First-principles data

According to HSEsol+SOC, Pt8CuAg3 in P-4m2 (remark: doubtful: it includes the strain energy of another functional's geometry) has a mixing energy relative to Pt2Ag and Pt2Cu in the Fd-3m structure of 1.797 meV per atom.